| Crystal | Space group | System | Theory | Remark | Result |
|---|---|---|---|---|---|
| In8PAs6Sb | Cm | neutral In vacancy (site 3 of 8), 32-atom cell, from the pure elements | DFT-LDA | doubtful: it includes the strain energy of another functional's geometry | energy of formation 3.55 eV |
| beta-BiCsS2(001) slab | - | d_slab = 10.8 Å | HSE | - | electron affinity χ 2.23 eV |
| Ru4Y2BCP2 | C2/m, monoclinic | - | PET-OMAD-S (machine-learned potential) | - | cell volume per atom 14.4 A^3/atom |
| intermetallic TaWMo5 | I4mm, tetragonal | point defect Mo(Ta)⁰, 35-atom host supercell | r2SCAN+SOC | - | DOS near EF (about ±0.4 eV) 0.473 states/eV per atom |
| ordered Ga0.6Al0.4P0.8Sb0.2 | C2, monoclinic | - | GGA-PBEsol | - | cell volume per atom 21.8 A^3/atom |
| OsTlO3 (osmium thallium oxide) | R-3, rhombohedral | (11-20) surface, d_slab = 8.2 Å | r²SCAN | doubtful: it includes the strain energy of another functional's geometry | specific surface energy 0.52 J/m^2 |
| LiLuS2 (lithium lutetium sulfide) | I41/amd, tetragonal | (101) surface, d_slab = 9.5 Å | HSE | - | calculated smallest valence-to-conduction band gap at the same k-point 3.661 eV |
| intermetallic Ca6Pd5Ag(010) slab | Cmmm, orthorhombic | d_slab = 22.3 Å | DFT-LDA | doubtful: it includes the strain energy of another functional's geometry | specific surface energy 1.02 J/m^2 |